Compound  Symmetry  Functional  Result
sodium zinc antimonide (NaZnSb)  P4/nmm, tetragonal  r2SCAN meta-GGA  PDOS(EF) of zinc 3d orbitals per eV per atom of Zn 0.005; PDOS(EF) of antimony 5s orbitals per eV per atom of Sb 0.00; PDOS(EF) of antimony 5p orbitals per eV per atom of Sb 0.17
Rh8Pt  I4/mmm  r2SCAN meta-GGA  PDOS(EF) of rhodium 4d orbitals per eV per atom of Rh 1.33; PDOS(EF) of platinum 5d orbitals per eV per atom of Pt 0.74
SrSc2Ni9  R-3m, rhombohedral  r2SCAN meta-GGA  PDOS(EF) of strontium 4d orbitals per eV per atom of Sr 0.29; PDOS(EF) of scandium 3d orbitals per eV per atom of Sc 0.39; PDOS(EF) of nickel 3d orbitals per eV per atom of Ni 0.73
Ca7Cd3N2  Cmmm, orthorhombic  r2SCAN meta-GGA  PDOS(EF) of calcium 3d orbitals per eV per atom of Ca 0.26; PDOS(EF) of cadmium 4d orbitals per eV per atom of Cd 0.003; PDOS(EF) of nitrogen 2p orbitals per eV per atom of N 0.066